First-principles data

rev-vdW-DF2 predicts that the reaction Ir(acac)(CO)₂* → Ir(CO)₂* + acac* on Ir(211) precovered with 7.7 CO per nm² (1.82 nm² cell, acac: acetylacetonate) has an Ir-O bond length in the transition state (breaking bond) of 2.87 angstrom, a ν‡ (magnitude of the imaginary frequency, fixed slab) of 74 cm-1, a net adsorbate charge at the transition state from Bader analysis of -0.16 e and a ZPE difference between transition state and initial state of -0.04 eV.